Calculated properties

TaNb2Mo5 in I4/mmm; PET-OMAD-S (machine-learned potential) (remark: without LO-TO splitting); top optical phonon: 241 cm-1
Ta2VNi in P4/mmm; vdW-DF3-opt1 (remark: without LO-TO splitting); top optical phonon: 270 cm-1
Ag1 Zn2 Zr1 in Fm-3m; DFT (LDA) (remark: without LO-TO splitting); top optical phonon: 220 cm-1
Rb2 Se1 in Fdd2, using the Cs2Se cell parameters; PET-OMat-S (machine-learned potential) (remark: without LO-TO splitting); top optical phonon: 94 cm-1
Br8 Hf1 Th1 in I-4m2, using the HfThCl8 cell parameters; CAM-B3LYP+SOC (remark: without LO-TO splitting); top optical phonon: 279 cm-1
Bi1 In2 Sb1 Se4 in P2/m, -1.6% biaxial strain parallel to (001); DFT-PBEsol (remark: without LO-TO splitting); top optical phonon: 139 cm-1
N1 W2 in R-3m, at 8 GPa; DFT-r2SCAN (remark: without LO-TO splitting); top optical phonon: 657 cm-1
Cu1 Ni2 Zr1 in I4/mmm; DFT-HSE06 (remark: without LO-TO splitting); top optical phonon: 235 cm-1